Calculated properties

We ran RPBE//rev-vdW-DF2 on the reaction MoCp2* + H* → Mo(Cp)* + CpH* on Mo(321) (remark: this method puts whole depositions too far uphill) and found that its reaction energy with each species adsorbed separately is 0.46 eV.
When the reaction MoCl5 → MoCl4* + Cl* at a full inhibitor layer of ethanol (bound by EtOH → C2H5O* + ½ H2; 5.7 per nm²), less one molecule per cell, on clean ruthenium (0001) surface (1.57 nm² supercell) is calculated with optB88-vdW//r2SCAN+rVV10 (remark: not checked against measurements; the inhibitors move aside, over an unknown barrier), the reaction energy to the adsorbed products, relative to the separated reactants is -3.72 eV.